Simulation summary

PBEsol predicts that Co2 Ga1 Y2 (C2/c) has a longitudinal speed of sound in a polycrystal of 4.713 km/s, a transverse speed of sound in a polycrystal of 2.389 km/s and an elastic Debye temperature of 306.2 K. PBEsol gives Mn1 Rh3 Sc2 (Cmmm) a longitudinal speed of sound in a polycrystal of 5.561 km/s, a transverse speed of sound in a polycrystal of 2.861 km/s and an elastic Debye temperature of 385.2 K.